First-principles data

1. EuCuIn4 (Cmcm), (010) surface, ending in half a plane of In over In: r2SCAN work function φ 4.06 eV
2. HfNb3O6 (No. 148), (21-34) surface plane, top layer Hf0.5Nb0.5O2 (out of HfNb3O6), then Hf0.5Nb2.5O4 (out of HfNb3O6) and HfNb3O6, from the bulk band edges: r2SCAN E_vac − E_VBM 3.61 eV
3. Sr2Mn2SnO8 (C2/m), (100) surface, ending in Sr over 4 O, from the bulk band edges: HSE06 electron affinity 0.16 eV
4. TaNiP (No. 62), (100) surface plane, top layer Ta, then Ni: r2SCAN work function φ 3.77 eV
5. Ca3Pd4As4 (No. 71), neutral V_As defect, site 4i at 0 0 0.45, As-rich: r2SCAN defect formation energy 2.02 eV
6. PuH2Br (No. 166): r2SCAN+rVV10 computed single-layer band gap 0.89 eV, computed lowest single-layer direct bandgap 0.92 eV, computed single-layer band gap including spin-orbit interaction 0.56 eV
7. wurtzite InSb, (11-20) surface plane, top layer InSb, then InSb, from the bulk band edges: r2SCAN+rVV10 E_vac − E_VBM 4.59 eV [experimental value: InSb (F-43m): ionisation energy 4.8 eV (photoemission threshold)]
8. Ag3PS4 (No. 31), O_S defect, site 2a at 0 0.81 0.16, in the growth that favours it most: r2SCAN with HSE06 band edges defect formation energy at mid-gap 0.49 eV
9. Ta3Ga2 (No. 127), (110) surface plane, top layer half a layer of Ta2Ga2, then Ga: r2SCAN work function φ 4.46 eV
10. CaF2 (No. 62), Sc_Ca defect: r2SCAN with HSE06 band edges 300 K emission peak width (FWHM) for capture of a VBM hole by the 0 charge state 0.85 eV
11. SrNiF6 (No. 166), Nd_Sr defect, in the growth that favours it most: r2SCAN with HSE06 band edges (remark: further charges may be stable) defect formation energy at mid-gap -0.05 eV
12. RbNaLi6Si2O8 (No. 12), (100) surface plane, top layer Rb, then 2 O: r2SCAN surface relaxation Δz of the outer Rb atoms (relative to the slab center, outward positive) -0.16 angstrom